Formula	Space group	Functional	Cell volume per atom [Å^3/atom]
barium copper silicide BaCu2Si	Pmmn, No. 59	mBEEF	21
ordered CdSnS1.5Se0.5	R3m, No. 160	r2SCAN	23
vanadium selenide VSe2	R3m, No. 160	LDA	19
intermetallic CoPt2Pd	P-1, No. 2	MACE-MPA-0 (machine-learned potential)	15